DFT results

Formula  System  Method  Remark  Result
bare CoSi2(111), ending in a Si-Co-Si trilayer  surface Co atom (bonded to 7 Si, and to Ti of the adsorbate; 0.6 Å below the adsorbate-free surface's top heavy atom) beside reacted TiI4 (split into I3Ti (on Co and Si) and I (on Co and Si)), coverage 0.91 per nm²  RPBE ΔSCF on r²SCAN+rVV10 geometries  its lab check passed, but had no case like this; other products may be lower  Co 2p3/2 chemical shift referenced to the substrate's own Co 2p3/2 line -0.12 eV
Si3N4(0001) (β phase, NH2: 6.0 nm⁻², NH: 6.0 nm⁻²)  Co atom (in a molecule with no bond to the surface; bonded to 5 C and Co; one of 2 alike) of intact adsorbed dicobalt hexacarbonyl tert-butylacetylene, 0.67 nm⁻² coverage  r²SCAN ΔSCF on r²SCAN+rVV10 geometries  not checked against measurements; less sure, as electrons probably drifted into a level that the hole pulls down; less sure for a transition metal in a compound  core-level Co 2p3/2 binding-energy shift (relative to Co bonded to 5 C and Co in gaseous CCTBA) -1.01 eV; final-state (screening) part of the Co 2p3/2 shift (relative to Co bonded to 5 C and Co in gaseous CCTBA) -0.79 eV